Computed values

When NaMnFeO5 (Cmc21) is calculated with r²SCAN, the crystallographic density D_x is 4.23 g cm⁻³, the signed distance to the hull of all other phases (positive above) is 58 meV atom⁻¹ and the cohesive energy of the solid is 4.54 eV per atom. We ran r²SCAN on U3N5 (P63/mmc) and found that its crystallographic density D_x is 12.21 g cm⁻³, its signed distance to the hull of all other phases (positive above) is 133 meV atom⁻¹, its cohesive energy of the solid is 6.57 eV per atom and its Fermi-level density of states is 0.31 per eV per atom.